Within ωB97M-V//r²SCAN+rVV10, HNiPr2 adsorbed on α-cristobalite SiO2(101) with 4.9 single silanols per nm² (coverage 0.61 per nm², intact) (remark: the same calculation in r2SCAN+rVV10 missed its lab check) is found to have an adsorption energy (negative if bound) of -0.98 eV.